First-principles data

We ran DFT (PBE) on In2GaAl3N6 [P31m] (-2.4% uniaxial strain along [0001]) and found that its hole effective mass (harmonic mean over directions) is 0.537 mₑ, its strain energy per atom is 6.458 meV atom⁻¹ and its axial stress under uniaxial loading (tensile positive) is -6.663 GPa.